DFT results

| Crystal | Symmetry | Theory | Result |
|---|---|---|---|
| Mg2Ag3Zn2 | C2/m | r²SCAN | 400–700 nm absorption cross section per volume of a sphere in water in the small-particle limit 13 μm²/μm³; 700–1350 nm absorption cross section per volume of a sphere in water in the small-particle limit 3.6 μm²/μm³ |
| Ca2LaNbO6 | Pc | r2SCAN shifted to the HSE06 gap | optical absorption edge at 1 μm⁻¹ (direct transitions only) 5.35 eV; calculated offset of the absorption onset above the band gap 0.25 eV; optical absorption edge at 10 μm⁻¹ (direct transitions only) 5.51 eV; direct absorption coefficient at 589 nm 0.00 per μm; ideal solar cell efficiency for a 0.5 μm thick absorber with direct absorption only 0.0 % |
| Pd2RuF8 | C2/m | r²SCAN | largest sphere-integrated spin magnetisation 1.32 μB |
| Ca3In12Ga | P4/mmm | r²SCAN | real part of the dielectric function at 633 nm -33; absorptive part ε_2 of the complex permittivity for 633 nm light 16 |
| LaRu2Ga2B | P4/mmm | r²SCAN | interband contribution to ε_2 at 0.5 eV 48; interband contribution to ε_2 at 0.75 eV 39; interband contribution to ε_2 at 1 eV 37; interband contribution to ε_2 at 1.25 eV 26; interband contribution to ε_2 at 1.5 eV 15; interband contribution to ε_2 at 2 eV 16 |
| SrLaGaGe | Amm2 | r²SCAN | formation energy -0.73 eV/atom |
| Ca2Sc4P3O2 | I4/mmm | r²SCAN | unscreened Drude plasma energy 2.72 eV; lowest principal unscreened plasma frequency 0.89 eV; first (lowest) plasmon energy 9.43 eV; solar absorptance of an opaque sample 66 %; T_vis of a 10 nm film 70 %; hyperbolic window width 0.17 eV |
| FeTaTe3 | P21/m | r2SCAN+rVV10 | number of electrons in occupied 5p states per Te atom 4.3; Te 5p-band center vs. VBM (occupied states) -3.11 eV |